| Compound | Space group | System | Theory | Remark | Result | lab value |
|---|---|---|---|---|---|---|
| monoclinic NaLiSrBr4 | No. 8 | at 3 GPa | HSE06 | - | computed band gap 5.64 eV | - |
| intermetallic HfNi$_5$ | Cmmm | +1.5% biaxial strain in the (100) plane | PBEsol | - | lowest optical phonon at the zone centre (negative if imaginary) 130.3 cm⁻¹ | - |
| SrCu$_2$O$_2$ (strontium copper oxide) | I4$_1$/amd | - | B1WC | - | computed smallest direct gap 3.093 eV | band gap = 3.2 eV (p-type) |
| ScSeF | P4/nmm | - | PBEsol | - | bulk modulus 112 GPa | - |
| SrC$_2$N$_2$Se$_2$ | C2/c | - | r2SCAN | without LO-TO splitting | top optical phonon 2086 cm-1 | - |
| Cs$_4$RbCuO$_2$Te | P4/mmm | +3.38% shear strain between [110] and [001] | PBEsol+U | - | energy relative to the unstrained cell 0.575 meV/atom; shear stress 0.153 GPa | - |
| LaZn$_3$Si (lanthanum zinc silicide) | I4mm | - | HSE06 | - | energy of formation -0.50 eV/atom | - |
| Rb$_2$Sc$_2$F$_4$Br$_3$Cl | I4mm | -1.5% biaxial strain in the (001) plane | PBEsol | - | lowest optical phonon at the zone centre (negative if imaginary) -41.52 cm⁻¹; mean electronic relative permittivity 3.015; long-wavelength refractive index (mean over directions) 1.736; birefringence (extraordinary less ordinary index) 0.191 | - |
| ordered Al$_{1.5}$Ga$_{0.5}$O$_3$ | Pc | - | r2SCAN | - | mean electronic relative permittivity 3.433; long-wavelength refractive index (mean over directions) 1.853 | - |
| ordered Ba$_{0.8}$Sr$_{0.2}$O | I4/m | +2.25% shear strain between [110] and [001] | r2SCAN | - | lowest optical phonon at the zone centre (negative if imaginary) 71.21 cm⁻¹; mean electronic relative permittivity 3.832; long-wavelength refractive index (mean over directions) 1.958 | - |
| KRhSe$_2$ (potassium rhodium selenide) | P$\bar{3}$m1 | - | PBEsol | - | lowest optical phonon at the zone centre (negative if imaginary) 96.42 cm⁻¹ | - |
| intermetallic IrRhCdAl | F$\bar{4}$3m | - | LDA+SOC | - | volume 14.4 Å³/atom | - |